First-principles data

With GGA-PBEsol, we obtain for ZrCuAl (P-62m) a lowest optical phonon at the zone centre (negative if imaginary) of 133.0 cm⁻¹. Calculations on Mg$_2$GeO$_4$ (C2/m) with MACE-MPA-0+D3(BJ) (machine-learned potential) yield a lowest optical phonon at the zone centre (negative if imaginary) of 100.4 cm⁻¹. With PET-OMat-S (machine-learned potential), we obtain for Nb$_2$CoSi$_3$ (Cmmm) a lowest optical phonon at the zone centre (negative if imaginary) of -54.11 cm⁻¹. With SevenNet-l3i5 (machine-learned potential), we obtain for Y$_5$P (R-3m) a lowest optical phonon at the zone centre (negative if imaginary) of 38.93 cm⁻¹. Calculations on ScOs$_2$Ge$_2$ (I4/mmm) with GGA-PBEsol yield a lowest optical phonon at the zone centre (negative if imaginary) of 74.95 cm⁻¹. With GGA-PBEsol, we obtain for Ni$_5$GeSi (P4/mmm) a lowest optical phonon at the zone centre (negative if imaginary) of 142.5 cm⁻¹. With GGA-PBEsol, we obtain for KCaSbBr$_2$Cl$_4$ (C2) a lowest optical phonon at the zone centre (negative if imaginary) of 28.64 cm⁻¹. Calculations on MnPdO$_4$ (P2$_1$/c) with SevenNet-l3i5 (machine-learned potential) yield a lowest optical phonon at the zone centre (negative if imaginary) of 100.0 cm⁻¹. Calculations on Ta$_3$Mo$_4$ (I4/mmm) with GGA-PBEsol yield a lowest optical phonon at the zone centre (negative if imaginary) of 70.47 cm⁻¹. With MACE-MPA-0 (machine-learned potential), we obtain for RhCu$_3$Al$_3$ (R3m) a lowest optical phonon at the zone centre (negative if imaginary) of 53.34 cm⁻¹. Calculations on In$_3$GaTe$_2$Se$_2$ (R3m) with PET-OMat-S+D3(BJ) (machine-learned potential) yield a lowest optical phonon at the zone centre (negative if imaginary) of 19.15 cm⁻¹. With HISS, we obtain for MnCoSn (I4mm) (remark: doubtful) a lowest optical phonon at the zone centre (negative if imaginary) of 113.7 cm⁻¹. With MACE-MPA-0 (machine-learned potential), we obtain for Fe$_9$Al$_2$Si (P-3m1) a lowest optical phonon at the zone centre (negative if imaginary) of 115.7 cm⁻¹. Calculations on Zr$_3$PdNi$_3$P$_4$ (Pm) with PET-OMat-S (machine-learned potential) yield a lowest optical phonon at the zone centre (negative if imaginary) of 96.23 cm⁻¹. Calculations on W$_3$CrMn$_8$ (P3m1) with MACE-MPA-0 (machine-learned potential) yield a lowest optical phonon at the zone centre (negative if imaginary) of 62.64 cm⁻¹. With EAM (force field), we obtain for PdAu4Ag (F-43m) a lowest optical phonon at the zone centre (negative if imaginary) of -38.28 cm⁻¹. Calculations on MgCu$_2$F$_{12}$ (P-4m2) with SevenNet-l3i5+D3(BJ) (machine-learned potential) yield a lowest optical phonon at the zone centre (negative if imaginary) of -93.74 cm⁻¹. With SevenNet-l3i5 (machine-learned potential), we obtain for LiAg$_6$Al (P4/mmm) a lowest optical phonon at the zone centre (negative if imaginary) of 25.82 cm⁻¹. Calculations on Ni$_{13}$Co$_2$ (C2/m) with PET-OMat-S (machine-learned potential) yield a lowest optical phonon at the zone centre (negative if imaginary) of 129.2 cm⁻¹. With PET-OMat-S (machine-learned potential), we obtain for MoVSi (Pnma) a lowest optical phonon at the zone centre (negative if imaginary) of 112.5 cm⁻¹. Calculations on C$_7$H$_{13}$Cl$_2$N (P2$_1$2$_1$2$_1$) with PET-OMAD-S+D3(BJ) (machine-learned potential) yield a lowest optical phonon at the zone centre (negative if imaginary) of 33.73 cm⁻¹. Calculations on LaIr2In9 (P6/mmm) with MACE-MPA-0 (machine-learned potential) yield a lowest optical phonon at the zone centre (negative if imaginary) of 27.33 cm⁻¹. With PET-MAD-S 1.6 (machine-learned potential), we obtain for Sr$_4$In$_2$Cu$_6$Sn$_3$Ge$_5$ (Fmm2) a lowest optical phonon at the zone centre (negative if imaginary) of 55.57 cm⁻¹. Calculations on LiBrF$_6$ (R-3m) with SevenNet-l3i5 (machine-learned potential) yield a lowest optical phonon at the zone centre (negative if imaginary) of -233.2 cm⁻¹.